First-principles data

| Crystal | Space group | Theory | Remark | Enthalpy of mixing ΔH_mix from the Pmm2 end members W₃CrO₁₂ and Te₃CrO₁₂ [meV/atom] |
|---|---|---|---|---|
| W₂TeCrO₁₂ | Pm | PET-MAD-S 1.6 (machine-learned potential) | doubtful: the cell and its end members may not have kept one structure | -7.967 |